[r2SCAN+rVV10] MgCdGe2N4(010) surface (Pc), against: water: semilocal ionization energy = 5.88 eV, semi-local DFT electron affinity (EA) = 3.71 eV
[r2SCAN+rVV10] ordered Ga0.5Al1.5Te3 (Pm): E_form = -0.45 eV/atom